Calculations on Fe13Mn3 [P4/mmm] with MEAM (force field) yield a Voigt–Reuss–Hill shear modulus of 82.29 GPa, a VRH Young's modulus of 211.7 GPa, a stiffness matrix element C11 of 233.7 GPa, a stiffness matrix element C12 of 129.7 GPa, a stiffness matrix element C13 of 133.0 GPa and a stiffness matrix element C33 of 229.8 GPa.

Calculations on Pb2Nb2O7 [Fd-3m] (-2.4% biaxial strain in the (001) plane, other dimensions held) with GGA-PBE yield an electron effective mass m* of 0.87 mₑ.

Calculations on ScSbGe₂Te₂ [P4mm] (+0.5% (001) biaxial strain) with PET-MAD-S 1.6 (machine-learned potential) yield an energy difference ΔE with respect to the unstrained lattice of 0.252 meV/atom and an average in-plane normal stress (+ tensile, − compressive) of 0.328 GPa.

With PBE+U, we obtain for Mn₃Al₂Ge₄O₁₄ [P321] a net spin moment of 0.22 Bohr magnetons per atom.

Calculations on TiGeSi₂O₈ [Imm2] with GGA-PBEsol yield a mh* (harmonic average over directions) of 1.436 mₑ.

With GGA-PBEsol, we obtain for ordered FeGe₀.₂₅Si₀.₇₅ [R3] (-1% (0001) biaxial strain) a lattice parameter a of 6.236 angstrom, a lattice parameter c of 7.832 angstrom, a ρ of 7.182 g/cc, an average distance from each atom to its closest neighbor of 2.281 angstrom, a minimum first-shell distance around Fe of 2.268 angstrom and a maximum first-shell Fe–neighbour separation r_max of 2.766 angstrom.

Calculations on rutile vanadium(IV) oxide (+2.4% (001) biaxial strain) with rev-vdW-DF2 yield a net spin moment of 0.33 Bohr magnetons per atom.

With GGA-PBEsol, we obtain for Sc2CuGeN4 [P-6m2] (on the lattice of Sc2CuSiN4) a density of states N(E) averaged over approximately EF ± 0.2 eV of 0.408 states/eV per atom.

With PET-OMat-S (machine-learned potential), we obtain for Os [P63/mmc] (+2% uniaxial strain along [11-20], other dimensions held) a frequency of the lowest Γ-point optical mode (negative values denote imaginary frequencies) of 156.8 cm^-1.

With r²SCAN, we obtain for Mo [Im-3m] a density of states N(E) averaged over approximately EF ± 0.2 eV of 0.562 states/eV per atom, a mean Fermi velocity ⟨vF⟩ of 8.285 10⁵ m/s and a structural energy difference ΔE relative to the fcc phase of -478.6 meV/atom.

When CdSe (F-43m) is measured, the band gap is 1.7 eV (zincblende, 300 K). With PBEsol0, we obtain for zinc-blende CdSe [F-43m] a calculated lowest direct bandgap of 1.853 eV.

Calculations on a sheet of ZnWO4 with GGA-PBEsol yield a calculated electronic band gap of 3.53 eV.

With PBE+D3(BJ), we obtain for Mo2ReS5Se [P3m1] (+1.8% shear strain between [1-100] and [0001]) an average distance from each atom to its closest neighbor of 2.410 angstrom, a minimum first-shell distance around Se of 2.518 angstrom and a maximum first-shell Se–neighbour separation r_max of 2.521 angstrom.

With GGA-PBE, we obtain for delta-titanium(III) nitride a density of states N(E) averaged over approximately EF ± 0.2 eV of 0.428 states/eV per atom and a mean Fermi velocity ⟨vF⟩ of 6.971 10⁵ m/s.

Calculations on ordered Hf₀.₅Zr₀.₅Si₂ [Pmma] with GGA-PBE yield an average volume per atom of 16.6 Å^3/atom.

Calculations on Ga₃GdO₆ [Cm] with MACE-MPA-0 (machine-learned potential) yield a frequency of the lowest Γ-point optical mode (negative values denote imaginary frequencies) of 53.21 cm^-1.

Calculations on Rb2Li3VO4 [Ibam] with PBE+U yield an average volume per atom of 14.6 Å^3/atom.

With GGA-PBEsol, we obtain for ordered Cd₀.₅Zn₀.₅Te [P3m1] a lattice parameter a of 4.410 angstrom, a lattice parameter c of 14.61 angstrom, a ρ of 5.843 g/cc, an average distance from each atom to its closest neighbor of 2.687 angstrom, a minimum first-shell distance around Zn of 2.627 angstrom and a maximum first-shell Zn–neighbour separation r_max of 2.674 angstrom.

With DFT-LDA, we obtain for Ti₃MoSi₈ [Amm2] a density of states N(E) averaged over approximately EF ± 0.4 eV of 0.403 states/eV per atom.

With PBE+D3, we obtain for Cu2InGaO4 [P-3m1] a calculated electronic band gap of 0.32 eV.

With r²SCAN, we obtain for a sheet of CrOBr (on the lattice of CrOCl) a net spin moment of 1.00 Bohr magnetons per atom.

Calculations on perovskite RbMnF3 [Pm-3m] (-1% biaxial strain in the (001) plane) with CHGNet 0.3.0 (machine-learned potential) yield an average volume per atom of 15.7 Å^3/atom.

With GGA-PBE, we obtain for a sheet of MoS2 (+1.2% biaxial strain in its plane) a conduction band minimum below the vacuum level of 4.44 eV.

Calculations on YGaO₃ [C2/m] with GGA-PBEsol (remark: doubtful) yield a ΔHf of -2.77 eV atom⁻¹.

With PBE+U, we obtain for EuPt2Bi2 [P4/nmm] a net spin moment of 0.00 Bohr magnetons per atom.

Experiment gives LiTaO3 (hexagonal, R3c) a formation enthalpy of -2.9418 eV/atom (298 K). Calculations on ilmenite-type lithium metatantalate with r²SCAN (remark: doubtful: it includes the strain energy of another functional's geometry) yield a ΔHf of -2.92 eV atom⁻¹.

Calculations on fcc palladium (at p = 1.5 GPa) with GGA-PBE yield a density of states N(E) averaged over approximately EF ± 0.2 eV of 2.238 states/eV per atom and a mean Fermi velocity ⟨vF⟩ of 2.840 10⁵ m/s.

Calculations on Ru₃Sb₄ [C2/m] with GGA-PBEsol yield an average volume per atom of 19.5 Å^3/atom.

With GGA-PBEsol, we obtain for Sr₂Mg₃As₂O₂ [I4/mmm] a stiffness matrix element C33 of 97.16 GPa and a stiffness matrix element C44 of 42.83 GPa.

Calculations on VNbO4 [Cmmm] with GGA-PBEsol yield a lattice parameter a of 6.568 angstrom, a b-axis lattice constant of 6.659 angstrom, a lattice parameter c of 2.955 angstrom, a ρ of 5.341 g/cc, an average distance from each atom to its closest neighbor of 1.972 angstrom and a minimum first-shell distance around O of 1.962 angstrom.

When Mg3Bi2 (amorphous) is measured, the optical gap is 0.26 eV (film, 85 K, as deposited, unannealed, optical absorption). With optB88-vdW, we obtain for Mg3Bi2 [Pn-3m] a calculated electronic band gap of 0.00 eV.

With PBE+D3(BJ), we obtain for CaHg5 [F-43m] (remark: doubtful) a DOS at the Fermi level of 0.549 states/eV per atom.